Simulation summary

Sr2PdCd (P4/mmm) by RPA@r2SCAN -> heat of formation -0.40 eV atom⁻¹
Ni3Fe4 (I4/mmm) by mBEEF -> total magnetic moment per atom 1.91 Bohr magnetons per atom
Pd4Cd5 intermetallic (C2/m, no. 12) by PBEsol -> near-Fermi-level density of states (DOS, window half-width ≈ 0.2 eV) 0.312 states/eV per atom
Rh4Zn3Sb (rhodium zinc antimonide) (I4/mmm, no. 139) by PBEsol -> frequency of the lowest Γ-point optical mode (negative values denote imaginary frequencies) 115.0 cm⁻¹
lithium scandate (R-3m, no. 166) by PBEsol+U (remark: without LO-TO splitting) -> highest phonon wavenumber at q = 0 (without LO–TO splitting) 800 cm⁻¹
WHfS2Se2 (P3m1, no. 156) by LAK -> near-Fermi-level density of states (DOS, window half-width ≈ 0.2 eV) 0.262 states/eV per atom
MoReS2Te2 (Imm2, no. 44), ε_biax = -1.6% in the (001) plane by SevenNet-0 (machine-learned potential) -> E(ε) − E(0) 1.714 meV/atom, avg. in-plane stress (+ = tension) -0.745 GPa
Ba4N2S (Fd-3m, no. 227) by PET-OMAD-S (machine-learned potential) -> heat of formation -0.88 eV atom⁻¹